1. Al3P2As in I-4m2, at 1 GPa: WC calculated band gap 1.37 eV
2. Ca3PbF8 in Pm-3m, +0.8% biaxial strain in the (001) plane: r2SCAN strain energy 0.951 meV/atom, average in-plane normal stress (+ tensile, − compressive) 1.313 GPa
3. ordered ZrSi0.25Ge0.75 in Pm: r2SCAN electronic DOS in a window of about ±0.4 eV centered on the Fermi energy 0.291 states/eV per atom, highest Γ-point phonon frequency of the simulation cell 337.6 cm⁻¹, mixing energy relative to ZrSi and ZrGe in the Pnma structure 4.298 meV/atom
4. Ag2PdNiO4 in P2/m: vdW-DF-cx atomic volume 12.5 Å³ per atom
5. ordered Ta0.5Nb0.5B2 in Pmmm, SL with (m, n) = (1, 1): r2SCAN+rVV10 atomic volume 9.2 Å³ per atom
6. YSc2S3 in P-3m1: PBEsol elastic stiffness constant C33 149.2 GPa, elastic stiffness constant C44 89.71 GPa, Poisson's ratio (Hill) 0.279, aggregate compressional wave velocity VP 6.574 km s⁻¹, transverse sound velocity vt of the polycrystalline aggregate 3.638 km s⁻¹, θD from elastic constants 459.4 K
7. AuFe4Ti in F-43m: r2SCAN (remark: doubtful) electronic DOS in a window of about ±0.4 eV centered on the Fermi energy 0.687 states/eV per atom, spin polarization near EF -50.19 %, highest Γ-point phonon frequency of the simulation cell 406.6 cm⁻¹, maximum atom-resolved spin moment 2.699 Bohr magnetons
8. AlTi2 in I4/mcm: PET-MAD-S 1.6 (machine-learned potential) heat of formation -0.19 eV/atom